DFT results

When Ti4VN (Cmc21) is calculated with r²SCAN, the mean atomic spin moment of vanadium including its induced spin density is 1.07 Bohr magnetons.

We ran r2SCAN+U on NaMgMoF6 (P-31c) and found that its mean atomic spin moment of molybdenum including its induced spin density is 3 Bohr magnetons.

When ScTiAg (P4/nmm) is calculated with r²SCAN, the mean atomic spin moment of titanium including its induced spin density is 1.02 Bohr magnetons.

When TlCrBr4 (C2/c) is calculated with r2SCAN+U+rVV10, the mean atomic spin moment of chromium including its induced spin density is 3 Bohr magnetons.